Simulation summary

crystal; system; method; remark; result
the reaction ring-C5* → CCCCC* on Ru(0001); ring-C5: a ring of bare carbon atoms; r2SCAN+rVV10//rev-vdW-DF2; not checked against measurements; surface reaction energy ΔE, each adsorbate in its own cell -1.63 eV
splitting of surface-bound AlH2(acac) into AlH2 and acac adsorbates on the CoAl(110) surface terminated by aluminum and cobalt; acac: acetylacetonate; RPBE//rev-vdW-DF2; this method puts whole depositions too far uphill; surface reaction energy ΔE, each adsorbate in its own cell 2.04 eV
bimolecular surface reaction of N(CH3)2 and CH3OH adsorbates to HN(CH3)2 and CH3O adsorbates on the (110) face of molybdenum; -; rev-vdW-DF2; not checked against measurements; surface reaction energy ΔE, each adsorbate in its own cell -0.82 eV
the reaction Al(C2H5)F2* → Al(C2H5)F* + F* on Al-terminated γ-TiAl(110); -; rev-vdW-DF2; this method puts whole depositions too far uphill; surface reaction energy ΔE, each adsorbate in its own cell 0.42 eV
amorphous Si3N4 with surface densities of 4.3 NH2 and 4.3 NH per nm²; "reaction Ru(dmbd)(CO)3 → RuC9H10O3(NH2)* (in which the surface's Si-N bond parts, with what it took from the surface in brackets; Ru(dmbd)(CO)3 = tricarbonyl(2,3-dimethylbutadiene)ruthenium), lateral cell area: 1.16 nm²"; rev-vdW-DF2//r2SCAN+rVV10; "not checked against measurements; its edge-sharing tetrahedra may be unusually reactive; one patch of a glass that a learned potential made; the slab has a lower form"; reaction energy with the products still adsorbed, referenced to the separated reactants -0.46 eV
splitting of surface-bound CuO into adsorbed copper and oxygen atoms on Cu(111); -; rev-vdW-DF2; this method puts whole depositions too far uphill; surface reaction energy ΔE, each adsorbate in its own cell -0.11 eV
clean W(110); "reaction WOCl4 → WOCl3* + Cl* at a full inhibitor layer of butanethiol (bound by BuSH → C4H9* + S* + ½ H2; 2.7 per nm²), lateral cell area: 1.48 nm²"; r2SCAN+rVV10; "not checked against measurements; the inhibitors move aside, over an unknown barrier"; reaction energy with the products still adsorbed, referenced to the separated reactants -2.42 eV
dissociation of adsorbed MoO2Br2 into adsorbed MoOBr2 and O on Mo/N-terminated β-Mo2N(001); -; optB88-vdW//rev-vdW-DF2; this method puts whole depositions too far uphill; surface reaction energy ΔE, each adsorbate in its own cell 1.30 eV
SiI2N(CH3)2* → N(CH3)2* + SiI2* on the Si-terminated TiSi(210) surface (b < c < a); -; optB88-vdW//rev-vdW-DF2; "not checked against measurements; a bond is so stretched that an adsorbate may be little more than its pieces"; surface reaction energy ΔE, each adsorbate in its own cell 0.26 eV
the reaction CH2CNHC* → CH2CNC* + H* on Co(0001); -; rev-vdW-DF2; not checked against measurements; surface reaction energy ΔE, each adsorbate in its own cell 0.05 eV
a-HfO2 with a surface OH coverage of 6.7 per nm²; "reaction [C4H10O3P]* + Ru(tmm)(CO)3 → [C4H10O3P]Ru(tmm)(CO)2* + CO (Ru(tmm)(CO)3 = tricarbonyl(trimethylenemethane)ruthenium) at a full inhibitor layer of butylphosphonic acid (bound by BuPO3H2 + OH* → PC4H10O3* + H2O; 3.3 per nm²), less one molecule per cell,, lateral cell area: 1.19 nm²"; ωB97M-V//r2SCAN+rVV10; "not checked against measurements; one patch of a glass that a learned potential made; the separated products may be too high"; net reaction energy with reactants and products at infinite separation 0.47 eV
amorphous SiO2 with 4.1 OH per nm²; "reaction O-H* + Ru(dmbd)(CO)3 → O-Ru(CO)3(dmbd·H)* (Ru(dmbd)(CO)3 = tricarbonyl(2,3-dimethylbutadiene)ruthenium) at a full inhibitor layer of butylphosphonic acid (bound by BuPO3H2 + OH* → PC4H10O3* + H2O; 3.4 per nm²), less one molecule per cell,, 1.45 nm² cell"; optB88-vdW//r2SCAN+rVV10; "not checked against measurements; one patch of a glass that a learned potential made; the slab has a lower form"; reaction energy with the products still adsorbed, referenced to the separated reactants -0.08 eV
CH2NC(ads) → CH2(ads) + CN(ads) on RhSi(011) with Si termination, MnP structure type, axes b < a < c; -; RPBE//rev-vdW-DF2; not checked against measurements; surface reaction energy ΔE, each adsorbate in its own cell -0.08 eV
CH3CCH* → CH3CC* + H* step on the Ni-terminated δ-Ni2Si(100) slab (axes b < a < c); -; RPBE//rev-vdW-DF2; not checked against measurements; surface reaction energy ΔE, each adsorbate in its own cell 0.29 eV
the reaction CCHC* → CHC* + C* on Rh(111); -; rev-vdW-DF2; not checked against measurements; surface reaction energy ΔE, each adsorbate in its own cell -0.02 eV
H2O* + Cl* → HCl* + OH* on the Si-terminated (10-11) surface of hexagonal MoSi2; -; rev-vdW-DF2; not checked against measurements; surface reaction energy ΔE, each adsorbate in its own cell 0.33 eV